First-principles data

According to MACE-MPA-0 (machine-learned potential), a trigonal MnNbP2(10-10) slab (P-3m1, trigonal) (8.6 Å thick layer) has a surface energy of 1.3 J/m².
At the r2SCAN meta-GGA level, MgCd3O4 (Pm-3m) shows a shear modulus (Hill average) of 62.25 GPa, a Young's modulus (Hill average) of 164.3 GPa, a Poisson's ratio (Hill average) of 0.320, a longitudinal speed of sound in a polycrystal of 5.758 km/s, a transverse speed of sound in a polycrystal of 2.965 km/s and an elastic Debye temperature of 426.2 K.